Calculated properties

Crystal, Case, Method, Remark, C_Q (e²qQ/h) of ¹⁷O [MHz]
amorphous InGaZnO4 of low density (5.24 g/cm³), "O atom (bonded to 2 Ga and 1 Zn; 3.49 Å from the defect) at an O vacancy (charge +2; the missing O was bonded to 1 In, 1 Ga and 1 Zn; nearest metals In at 2.6 Å, Zn at 2.9 Å and Zn at 3.4 Å)", LAK on r2SCAN geometries, such values missed their lab check; a learned potential made the glass; includes a lasting rearrangement of the glass, 5.48